Calculated properties

With r2SCAN, we obtain for a Sn-on-Sb substitution (SnSb) (site 2 of 8) in monoclinic Ga5Al3Sb8 [Cm] (site fraction 1/24) a lattice constant a of 7.532 Å, a lattice constant b of 4.349 Å, a lattice constant c of 28.50 Å, a mean distance from the doped site to its 4 nearest neighbours of 2.622 Å and a change in volume per atom of -0.019 %.

Calculations on orthorhombic InAlBP3 [Pmn21] with HSE06 yield a formation energy of -0.29 eV/atom.